Simulation summary

At the transition-state theory on r²SCAN+rVV10 (no better than guessing on published processes) level, the initial uptake of HfCl4 after the inhibitor acetic acid (100 Pa; a full layer wherever it stays) on W(110) (clean) vs. a-SiO2 (4.1 OH nm⁻²) (precursor gas at 10 Pa) (remark: this method missed its lab check on sticking probabilities; first steps on ideal surfaces, not a film's selectivity; one patch of a glass that a learned potential made; the limits are for a further step that takes 1 s or no time; the slab has a lower form; this approach missed its lab check on selectivity; uptake on SiO2 may be too low; uptake on W(110) is rough) shows a lower limit of log10 of the uptake rate on W(110) over that on SiO2 (150 °C) of -21.6, a lower limit of log10 of the uptake rate on W(110) over that on SiO2 (250 °C) of -18.0, a upper limit of log10 of the uptake rate on W(110) over that on SiO2 (150 °C) of -11.3 and a upper limit of log10 of the uptake rate on W(110) over that on SiO2 (250 °C) of -9.3.